{"compound": "Na4WO5", "space_group": "#85", "method": "PBE", "mass density [g/cm^3]": 4.45, "cohesive energy Ec [eV per atom]": 4.80}
{"compound": "Rb2CoPdF6", "space_group": "P4/mmm", "method": "r2SCAN+U", "mass density [g/cm^3]": 4.98}
{"compound": "scandium oxychloride", "space_group": "#59", "method": "optB86b-vdW", "mass density [g/cm^3]": 2.88, "energy relative to competing phases [meV per atom]": 18}
{"compound": "ZrSeS", "space_group": "#164", "method": "r2SCAN+rVV10", "mass density [g/cm^3]": 4.63, "energy relative to competing phases [meV per atom]": 6, "cohesive energy Ec [eV per atom]": 5.60}
{"compound": "HBO", "space_group": "#155", "method": "r2SCAN", "mass density [g/cm^3]": 1.11, "energy relative to competing phases [meV per atom]": 104, "cohesive energy Ec [eV per atom]": 5.12}
{"compound": "α-Bi2O3", "space_group": "P21/c", "method": "r2SCAN", "mass density [g/cm^3]": 9.27, "cohesive energy Ec [eV per atom]": 3.90, "expt.": "density 9.04 g/cm³ (monoclinic), cohesive energy 1735.6 kJ/mol (298.15 K, enthalpy of atomisation at 298 K)"}
{"compound": "Na3(HSO4)(SO4)·2H2O", "space_group": "#1", "method": "r2SCAN", "mass density [g/cm^3]": 2.30, "energy relative to competing phases [meV per atom]": 20, "cohesive energy Ec [eV per atom]": 4.01}
{"compound": "mercury indium sulfide", "space_group": "#121", "method": "r2SCAN", "mass density [g/cm^3]": 5.11, "energy relative to competing phases [meV per atom]": 42, "cohesive energy Ec [eV per atom]": 3.04, "expt.": "HgIn2S4 (spinel, Fd-3m): density 5.815 g/cm³ (X-ray density)"}